Calculated properties

At the DFT (r2SCAN) level, PdSe2 (palladium selenide) in Fd-3m (remark: doubtful: it includes the strain energy of another functional's geometry) shows an E − E(Pnnm) of -16.00 meV atom⁻¹.

At the LDA (VWN) level, WSb2 (tungsten antimonide) in I4/mcm (remark: doubtful: it includes the strain energy of another functional's geometry) shows an E − E(Pnnm) of -89.10 meV atom⁻¹.

According to SevenNet-0 (machine-learned potential), In2Se (indium selenide) in P63/mmc has an E − E(Pnnm) of -13.59 meV atom⁻¹.